First-principles data

LAK on r2SCAN geometries gives a Ga atom (neighbours O at 1.84, 1.86, 1.90 and 1.93 Å; nearest metal Ga at 2.84 Å; 2.55 Å from the defect) at an O vacancy (charge +2; the missing O was bonded to 3 Ga; nearest metals Ga at 2.3 Å, Ga at 2.3 Å, Ga at 2.5 Å, Ga at 3.1 Å and Ga at 3.1 Å) in Ga2O3 (amorphous) (remark: such values missed their lab check; a learned potential made the glass) a C_Q(⁷¹Ga) of 28.6 MHz and an electric-field-gradient (EFG) asymmetry η of 0.49.